clean TiN(100), reaction [C3H7Cl2Si]* + MoO2Cl2 → Cl* + [C3H7Cl2Si]MoO2Cl* at a full inhibitor layer of trichloro(propyl)silane (bound by Si(nPr)Cl3 → SiC3H7Cl2* + Cl*; 1.7 per nm²), A = 1.78 nm², P = 10 Pa by transition-state theory on r²SCAN+rVV10 (remark: not checked against measurements; from a constrained structure, not a true saddle; the top lies beyond the product, and no barrier on the way was located; with estimated vibrations) → log10 of the attempt frequency for reaction from the adsorbed state in s⁻¹ at 400 °C 13.2
non-crystalline HfO2 with 6.7 surface OH groups per square nanometer, reaction O-[C3H9Si]* + Hf(NMe2)4 → O-Hf(NMe2)3* + [C3H9Si]NMe2 (Hf(NMe2)4 = tetrakis(dimethylamido)hafnium) at a full inhibitor layer of methoxytrimethylsilane (bound by SiMe3(OMe) + H* → SiC3H9* + CH4O; 2.5 per nm²), A = 1.19 nm², P = 10 Pa by transition-state theory on r²SCAN+rVV10 (remark: not checked against measurements; an unconfirmed saddle; one patch of a glass that a learned potential made; other bonds change too; with estimated vibrations) → log10 of the attempt frequency for reaction from the adsorbed state in s⁻¹ at 250 °C 7.2, log10 of the rate constant from the adsorbed state in s⁻¹ at 250 °C -10.3
amorphous Si3N4 surface with 4.3 NH2 nm⁻² and 4.3 NH nm⁻², reaction N-H* + MoCl5 → N-MoCl4* + HCl at a full inhibitor layer of 1,2,4-triazole (bound by triazole + NH2* → C2H2N3* + NH3; 3.4 per nm²), A = 1.16 nm², P = 10 Pa by transition-state theory on r²SCAN+rVV10 (remark: not checked against measurements; its edge-sharing tetrahedra may be unusually reactive; one patch of a glass that a learned potential made; the slab has a lower form; with estimated vibrations) → log10 of the attempt frequency for reaction from the adsorbed state in s⁻¹ at 400 °C 13.2, log10 of the rate constant from the adsorbed state in s⁻¹ at 400 °C -9.3
clean (0001) facet of Ru, reaction Ru(chd)(CO)3 → Ru(chd)(CO)2* + CO* (Ru(chd)(CO)3 = tricarbonyl(1,3-cyclohexadiene)ruthenium) at a full inhibitor layer of (dimethylamino)trimethylsilane (bound by SiMe3(NMe2) → SiC5H14N* + ½ H2; 1.9 per nm²), A = 1.57 nm², P = 10 Pa by transition-state theory on r²SCAN+rVV10 (remark: not checked against measurements; from a constrained structure, not a true saddle; the inhibitors move aside, over an unknown barrier; the rate leaves out the wait in a deeper state, so may be far too fast; the top may be a constrained point on the way into the layer; with estimated vibrations) → log10 of the attempt frequency for reaction from the adsorbed state in s⁻¹ at 250 °C 12.0, log10 of the rate constant from the adsorbed state in s⁻¹ at 250 °C 12.3, log kb (base 10, backward reaction, s⁻¹) at 250 °C -13.2, log10 of the reactive uptake coefficient at 250 °C -1.9
amorphous MoO3 with 4.1 OH per nm² (a model of molybdenum's native oxide), reaction Hf(OiPr)4 → Hf(OiPr)3* + OiPr* (Hf(OiPr)4 = tetraisopropoxohafnium), 1.46 nm² cell, gas at 10 Pa by transition-state theory on r²SCAN+rVV10 (remark: this method missed its lab check on sticking probabilities; from a constrained structure, not a true saddle; includes a rearrangement of the surface; one patch of a glass that a learned potential made; with estimated vibrations) → log10 of the attempt frequency for reaction from the adsorbed state in s⁻¹ at 250 °C 13.1, log10 of the rate constant from the adsorbed state in s⁻¹ at 250 °C 9.6
clean (110) facet of W, reaction [C4H7O]* + Hf(OtBu)4 → OtBu* + [C4H7O]Hf(OtBu)3* (Hf(OtBu)4 = tetrakis(tert-butoxo)hafnium) at a full inhibitor layer of butanal (bound by butanal → C4H7O* + ½ H2; 4.0 per nm²), less one molecule per cell,, A = 1.48 nm², P = 10 Pa by transition-state theory on r²SCAN+rVV10 (remark: not checked against measurements; from a constrained structure, not a true saddle; with estimated vibrations) → log10 of the attempt frequency for reaction from the adsorbed state in s⁻¹ at 250 °C 9.7, log10 of the rate constant from the adsorbed state in s⁻¹ at 250 °C -16.9
amorphous Al2O3 with 7.2 OH per nm², carrying the product of MoF6 → MoF5* + F* (with one of the surface's O pulled off it and onto the Mo in the product's settled form, so that the unit has no bond to the surface), reaction MoOF5* + H2 → MoHF5(OH)*, A = 1.11 nm², P = 10 Pa by transition-state theory on r²SCAN+rVV10 (remark: not checked against measurements; one patch of a glass that a learned potential made; the precursor's own reaction is doubtful; the slab has a lower form; with estimated vibrations) → log10 of the attempt frequency for reaction from the adsorbed state in s⁻¹ at 250 °C 10.9, log10 of the rate constant from the adsorbed state in s⁻¹ at 250 °C -10.4
non-crystalline SiO2 with 4.1 surface OH groups per square nanometer, reaction [C5H9O2]* + Ru(EtCp)2 → EtCp* + [C5H9O2]Ru(EtCp) (Ru(EtCp)2 = bis(ethylcyclopentadienyl)ruthenium) at a full inhibitor layer of pivalic acid (bound by tBuCOOH + OH* → C5H9O2* + H2O; 2.8 per nm²), A = 1.45 nm², P = 10 Pa by transition-state theory on r²SCAN+rVV10 (remark: not checked against measurements; from a constrained structure, not a true saddle; one patch of a glass that a learned potential made; the slab has a lower form; with estimated vibrations) → log10 of the attempt frequency for reaction from the adsorbed state in s⁻¹ at 250 °C 11.1, log10 of the rate constant from the adsorbed state in s⁻¹ at 250 °C -34.8
clean (110) facet of Mo, reaction Mo(NtBu)2(NMe2)2 → Mo(NtBu)(NMe2)2* + NtBu* (Mo(NtBu)2(NMe2)2 = bis(tert-butylimido)bis(dimethylamido)molybdenum) at a full inhibitor layer of pyridine (bound by pyridine → C5H4N* + ½ H2; 4.6 per nm²), A = 1.54 nm², P = 10 Pa by transition-state theory on r²SCAN+rVV10 (remark: not checked against measurements; from a constrained structure, not a true saddle; the inhibitors move aside, over an unknown barrier; with estimated vibrations) → log10 of the attempt frequency for reaction from the adsorbed state in s⁻¹ at 250 °C 9.5, log10 of the rate constant from the adsorbed state in s⁻¹ at 250 °C -75.9
bare Cu(111), reaction ethanedithiol → HS* + C2H4* + HS* (in which further bonds part too; ethanedithiol = 1,2-ethanedithiol), 0.88 nm² cell, gas at 10 Pa by transition-state theory on r²SCAN+rVV10 (remark: this method missed its lab check on sticking probabilities; with estimated vibrations) → log10 of the attempt frequency for reaction from the adsorbed state in s⁻¹ at 250 °C 13.5, log10 of the rate constant from the adsorbed state in s⁻¹ at 250 °C 8.2
non-crystalline Ta2O5 with 4.7 surface OH groups per square nanometer, reaction O-H* + MoCl5 → O-MoCl4* + HCl at a full inhibitor layer of butanethiol (bound by BuSH + OH* → C4H9S* + H2O; 3.1 per nm²), A = 1.27 nm², P = 10 Pa by transition-state theory on r²SCAN+rVV10 (remark: not checked against measurements; from a constrained structure, not a true saddle; one patch of a glass that a learned potential made; the reference layer relaxed to a lower form; the slab has a lower form; with estimated vibrations) → log10 of the attempt frequency for reaction from the adsorbed state in s⁻¹ at 400 °C 13.0, log10 of the rate constant from the adsorbed state in s⁻¹ at 400 °C 6.4
Cu2O(100) with 5.6×10¹⁴ cm⁻² bridging OH (copper native oxide model), reaction [C5H7O2]* + Ru(tmm)(CO)3 → [C5H7O2]Ru(tmm)(CO)2* + CO (Ru(tmm)(CO)3 = tricarbonyl(trimethylenemethane)ruthenium) at a full inhibitor layer of acetylacetone (enol) (bound by Hacac + OH* → C5H7O2* + H2O; 2.8 per nm²), less one molecule per cell,, A = 1.43 nm², P = 10 Pa by transition-state theory on r²SCAN+rVV10 (remark: not checked against measurements; an unconfirmed saddle; with estimated vibrations) → log10 of the attempt frequency for reaction from the adsorbed state in s⁻¹ at 250 °C 12.4, log10 of the rate constant from the adsorbed state in s⁻¹ at 250 °C -8.0